Compound, Space group, Theory, Result
Co5In6, "Immm, #71", r2SCAN meta-GGA, number of electrons in occupied 3d states per Co atom 8.0; occupied Co 3d band center relative to the Fermi level -1.86 eV; number of electrons in occupied 5s states per In atom 1.1; occupied In 5s band center relative to the Fermi level -6.48 eV; number of electrons in occupied 5p states per In atom 2.3; occupied In 5p band center relative to the Fermi level -3.87 eV
Pd4Pt7Cu, "P-3m1, #164", r2SCAN meta-GGA, number of electrons in occupied 4d states per Pd atom 9.2; occupied Pd 4d band center relative to the Fermi level -2.65 eV; number of electrons in occupied 5d states per Pt atom 8.9; occupied Pt 5d band center relative to the Fermi level -3.32 eV; number of electrons in occupied 3d states per Cu atom 9.7; occupied Cu 3d band center relative to the Fermi level -2.29 eV
Rb3K2IrO6, C2/m, r2SCAN meta-GGA, number of electrons in occupied 2p states per O atom 5.0; occupied O 2p band center relative to the Fermi level -2.38 eV
AgAlP2Se6, "C2, #5", r²SCAN+rVV10, number of electrons in occupied 4d states per Ag atom 9.9; DOS-weighted average of E − E_VBM over occupied Ag 4d states -3.27 eV; number of electrons in occupied 3p states per Al atom 1.8; number of electrons in occupied 3p states per P atom 3.1; number of electrons in occupied 4p states per Se atom 4.4; DOS-weighted average of E − E_VBM over occupied Se 4p states -3.08 eV
KEuAg2Te4, "P4mm, #99", r²SCAN+rVV10, number of electrons in occupied 3p states per K atom 6.0; occupied K 3p band center relative to the Fermi level -14.22 eV; number of electrons in occupied 4d states per Ag atom 9.9; occupied Ag 4d band center relative to the Fermi level -4.34 eV; number of electrons in occupied 5d states per Eu atom 1.7; number of electrons in occupied 4f states per Eu atom 6.8
ScHfSnC, P-3m1, r2SCAN meta-GGA, number of electrons in occupied 3d states per Sc atom 1.8; occupied Sc 3d band center relative to the Fermi level -2.37 eV; number of electrons in occupied 5d states per Hf atom 2.9; number of electrons in occupied 5s states per Sn atom 1.5; occupied Sn 5s band center relative to the Fermi level -7.51 eV; number of electrons in occupied 5p states per Sn atom 2.8
C9H13Cl3N2O, "P-1, #2", r²SCAN+rVV10, number of electrons in occupied 2p states per C atom 2.7; DOS-weighted average of E − E_VBM over occupied C 2p states -5.57 eV; number of electrons in occupied 1s states per H atom 0.7; DOS-weighted average of E − E_VBM over occupied H 1s states -5.87 eV; number of electrons in occupied 2p states per O atom 4.7; DOS-weighted average of E − E_VBM over occupied O 2p states -3.31 eV
Cs4YAc3O8, "R-3m, #166", r2SCAN meta-GGA, number of electrons in occupied 5f states per Ac atom 0.5; DOS-weighted average of E − E_VBM over occupied Ac 5f states -1.16 eV; number of electrons in occupied 2p states per O atom 4.9; DOS-weighted average of E − E_VBM over occupied O 2p states -1.16 eV
BaPd2In2Ga, P4/mmm, r2SCAN meta-GGA, number of electrons in occupied 5p states per Ba atom 5.9; occupied Ba 5p band center relative to the Fermi level -14.00 eV; number of electrons in occupied 4d states per Pd atom 9.3; occupied Pd 4d band center relative to the Fermi level -3.28 eV; number of electrons in occupied 5s states per In atom 1.3; occupied In 5s band center relative to the Fermi level -5.41 eV
NiAl4, "C2/c, #15", r2SCAN meta-GGA, number of electrons in occupied 3d states per Ni atom 8.9; occupied Ni 3d band center relative to the Fermi level -3.04 eV; number of electrons in occupied 3p states per Al atom 2.2; occupied Al 3p band center relative to the Fermi level -4.53 eV
CuMo3O10·H2O, Pnma, r²SCAN+U, number of electrons in occupied 1s states per H atom 0.3; DOS-weighted average of E − E_VBM over occupied H 1s states -6.94 eV
RbCuMn2Cl8, P-3, r²SCAN+U+rVV10, number of electrons in occupied 4p states per Rb atom 6.0; DOS-weighted average of E − E_VBM over occupied Rb 4p states -8.96 eV; number of electrons in occupied 3d states per Cu atom 9.2; DOS-weighted average of E − E_VBM over occupied Cu 3d states -3.32 eV; number of electrons in occupied 3d states per Mn atom 5.2; DOS-weighted average of E − E_VBM over occupied Mn 3d states -2.88 eV
Mg3Zr2TiN6, "C2/m, #12", r2SCAN meta-GGA, number of electrons in occupied 4d states per Zr atom 2.1; DOS-weighted average of E − E_VBM over occupied Zr 4d states -3.31 eV; number of electrons in occupied 3d states per Ti atom 2.2; DOS-weighted average of E − E_VBM over occupied Ti 3d states -3.02 eV; number of electrons in occupied 2p states per N atom 4.5; DOS-weighted average of E − E_VBM over occupied N 2p states -2.54 eV
C12H30Cl2N2NiO6, "P-1, #2", r²SCAN+rVV10, number of electrons in occupied 2p states per N atom 3.5; DOS-weighted average of E − E_VBM over occupied N 2p states -5.31 eV; number of electrons in occupied 1s states per H atom 0.6; DOS-weighted average of E − E_VBM over occupied H 1s states -5.98 eV; number of electrons in occupied 3d states per Ni atom 8.3; DOS-weighted average of E − E_VBM over occupied Ni 3d states -1.67 eV
Ni3Pt2, "P21/m, #11", r2SCAN meta-GGA, number of electrons in occupied 3d states per Ni atom 8.7; occupied Ni 3d band center relative to the Fermi level -2.20 eV; number of electrons in occupied 5d states per Pt atom 9.0; occupied Pt 5d band center relative to the Fermi level -3.73 eV
Ir3Au2In8, "Cmmm, #65", r2SCAN meta-GGA, number of electrons in occupied 5d states per Ir atom 8.2; occupied Ir 5d band center relative to the Fermi level -2.52 eV; number of electrons in occupied 5d states per Au atom 9.5; occupied Au 5d band center relative to the Fermi level -5.44 eV; number of electrons in occupied 5s states per In atom 1.1; occupied In 5s band center relative to the Fermi level -6.24 eV
Zr2NbS6, "C2/m, #12", r²SCAN+rVV10, number of electrons in occupied 4d states per Zr atom 2.7; number of electrons in occupied 4d states per Nb atom 3.8; number of electrons in occupied 3p states per S atom 4.5; occupied S 3p band center relative to the Fermi level -3.52 eV
TiPd4Au5, "P-1, #2", r2SCAN meta-GGA, number of electrons in occupied 3d states per Ti atom 2.6; occupied Ti 3d band center relative to the Fermi level -2.61 eV; number of electrons in occupied 4d states per Pd atom 9.4; occupied Pd 4d band center relative to the Fermi level -2.66 eV; number of electrons in occupied 5d states per Au atom 9.7; occupied Au 5d band center relative to the Fermi level -4.49 eV
SrPdGaGe2, "I-4m2, #119", r2SCAN meta-GGA, number of electrons in occupied 4d states per Pd atom 9.4; occupied Pd 4d band center relative to the Fermi level -3.31 eV; number of electrons in occupied 4s states per Ga atom 1.1; occupied Ga 4s band center relative to the Fermi level -7.07 eV; number of electrons in occupied 4p states per Ga atom 2.2; occupied Ga 4p band center relative to the Fermi level -4.40 eV
HfZr3Bi2As2, "P3m1, #156", r2SCAN meta-GGA, number of electrons in occupied 6p states per Bi atom 3.6; occupied Bi 6p band center relative to the Fermi level -2.86 eV; number of electrons in occupied 4s states per As atom 1.5; occupied As 4s band center relative to the Fermi level -12.00 eV; number of electrons in occupied 4p states per As atom 3.7; occupied As 4p band center relative to the Fermi level -4.14 eV
Ca3Rh4Sn13, Pm-3n, r2SCAN meta-GGA, number of electrons in occupied 4d states per Rh atom 8.5; occupied Rh 4d band center relative to the Fermi level -2.82 eV; number of electrons in occupied 5s states per Sn atom 1.5; occupied Sn 5s band center relative to the Fermi level -7.22 eV; number of electrons in occupied 5p states per Sn atom 2.6; occupied Sn 5p band center relative to the Fermi level -3.12 eV
CaTi2O5, C2, r2SCAN meta-GGA, number of electrons in occupied 3d states per Ti atom 2.0; DOS-weighted average of E − E_VBM over occupied Ti 3d states -3.49 eV; number of electrons in occupied 2p states per O atom 5.0; DOS-weighted average of E − E_VBM over occupied O 2p states -2.62 eV
Ti2TaIn, "P4/mmm, #123", r2SCAN meta-GGA, number of electrons in occupied 5p states per In atom 2.5; occupied In 5p band center relative to the Fermi level -2.60 eV
Co2GeO3, "P-1, #2", r²SCAN+U, number of electrons in occupied 2p states per O atom 5.1; DOS-weighted average of E − E_VBM over occupied O 2p states -4.33 eV
Mg2Ag2Au5, "P-1, #2", r2SCAN meta-GGA, number of electrons in occupied 4d states per Ag atom 9.9; occupied Ag 4d band center relative to the Fermi level -4.98 eV; number of electrons in occupied 5d states per Au atom 9.8; occupied Au 5d band center relative to the Fermi level -4.66 eV
NaLaHgF6, P3, r2SCAN meta-GGA, number of electrons in occupied 2p states per F atom 5.6; DOS-weighted average of E − E_VBM over occupied F 2p states -1.38 eV
YSb3O9, Cmcm, r2SCAN meta-GGA, number of electrons in occupied 4d states per Y atom 1.0; DOS-weighted average of E − E_VBM over occupied Y 4d states -2.88 eV; number of electrons in occupied 5s states per Sb atom 0.7; DOS-weighted average of E − E_VBM over occupied Sb 5s states -8.21 eV; number of electrons in occupied 5p states per Sb atom 1.1; DOS-weighted average of E − E_VBM over occupied Sb 5p states -4.78 eV
MgV4O10, "P-1, #2", r²SCAN+U, number of electrons in occupied 3d states per V atom 2.9; DOS-weighted average of E − E_VBM over occupied V 3d states -4.17 eV; number of electrons in occupied 2p states per O atom 4.8; DOS-weighted average of E − E_VBM over occupied O 2p states -3.79 eV
SrScZn2, "P4/mmm, #123", r2SCAN meta-GGA, number of electrons in occupied 3d states per Sc atom 2.2; occupied Sc 3d band center relative to the Fermi level -1.39 eV; number of electrons in occupied 3d states per Zn atom 10; occupied Zn 3d band center relative to the Fermi level -7.18 eV
thiourea phase I (CH4N2S), -, r²SCAN+rVV10, number of electrons in occupied 2p states per C atom 1.9; DOS-weighted average of E − E_VBM over occupied C 2p states -6.28 eV; number of electrons in occupied 1s states per H atom 0.5; DOS-weighted average of E − E_VBM over occupied H 1s states -8.30 eV; number of electrons in occupied 2p states per N atom 4.0; DOS-weighted average of E − E_VBM over occupied N 2p states -6.07 eV
Ca3NBr3, "P21/m, #11", r²SCAN+rVV10, number of electrons in occupied 2p states per N atom 4.9; DOS-weighted average of E − E_VBM over occupied N 2p states -0.29 eV; number of electrons in occupied 4p states per Br atom 5.7; DOS-weighted average of E − E_VBM over occupied Br 4p states -2.89 eV
K2ScHBr6, P-1, r²SCAN+rVV10, number of electrons in occupied 3p states per K atom 6.0; DOS-weighted average of E − E_VBM over occupied K 3p states -12.09 eV; number of electrons in occupied 3d states per Sc atom 1.5; number of electrons in occupied 1s states per H atom 0.6; DOS-weighted average of E − E_VBM over occupied H 1s states -5.45 eV; number of electrons in occupied 4p states per Br atom 5.5